DFT results

I$_{4}$In$_{2}$KNa in P2/m, No. 10 / DFT-LDA / enthalpy of formation -1.25 eV per atom